## MgTiGeO5 (space group Amm2), +2.4% biaxial strain in the (010) plane, other dimensions held
rigid-ion Morse (force field) results
E_strain: 12.24 meV/atom
mean in-plane stress σ∥ (positive = tensile): 6.812 GPa

## LiInHf2O6 (space group R3), +1% uniaxial strain along [0001]
DFT-PBEsol results
E_strain: 0.450 meV/atom
uniaxial stress (tension positive): 1.484 GPa